| Compound | Symmetry | Case | Method | Result |
|---|---|---|---|---|
| ZrAs (zirconium arsenide) | I41md | - | DFT-r2SCAN | net magnetic moment μ 0.00 Bohr magnetons per atom |
| Nb6RhAu intermetallic | Pm-3 | (110) face | DFT-r2SCAN | surface energy γ 2.71 J/m2 |
| Ti5CuSb3 | P63/mcm | (10-10) surface | RPBE | energy of hydrogen adsorption with the revised Perdew–Burke–Ernzerhof (RPBE) functional -0.94 eV |
| Ca2Bi10O17 (calcium bismuth oxide) | P1 | - | r²SCAN+rVV10 | calculated smallest direct bandgap minus fundamental bandgap of an isolated layer 0.00 eV; isolated-layer ionization energy IE (work function if metallic) 4.82 eV; work function difference ΔΦ between the two faces of a free-standing layer 0.29 eV; calculated band gap increase from bulk to freestanding monolayer 0.41 eV; net magnetic moment per unit area of a freestanding monolayer 0 μB per nm² |